Compound & Case & Theory & Result \\
\hline
180° (100) wall between ferroelectric domains of Pca21 orthorhombic ZrO2 & with the tetragonal pattern kept and the polar layers in register, at -2% biaxial strain across the polar axis & r²SCAN+rVV10 & mean bond length of Zr (inside a domain) 2.143 Å; mean bond length of Zr (at the wall) 2.138 Å; mean bond length of Zr (at the moving wall's transition state) 2.145 Å \\
180° (110) wall between ferroelectric domains of Pca21 orthorhombic Hf0.5Zr0.5O2 & with the tetragonal pattern kept and the polar layers shifted by half a cell, cations ordered in planes that alternate along c & r²SCAN+rVV10 & mean bond length of Zr (inside a domain) 2.160 Å; mean bond length of Hf (inside a domain) 2.144 Å; mean bond length of Zr (at the wall) 2.188 Å; mean bond length of Hf (at the wall) 2.198 Å; mean bond length of Hf (at the moving wall's transition state) 2.164 Å; mean bond length of Zr (at the moving wall's transition state) 2.177 Å \\